First-principles data

Gd2Zn2O5 (gadolinium zinc oxide) in #166 by DFT (r2SCAN) => net spin moment 0.00 Bohr magnetons per atom
BaSO4 in I41/amd by DFT (r2SCAN) => net spin moment 0.00 Bohr magnetons per atom
CaFeRuO4 in Pmc21 by r2SCAN+U (remark: the magnetic order is undecided) => net spin moment 0.05 Bohr magnetons per atom
GeIn2Se2 in #160 by r2SCAN+rVV10 => net spin moment 0.00 Bohr magnetons per atom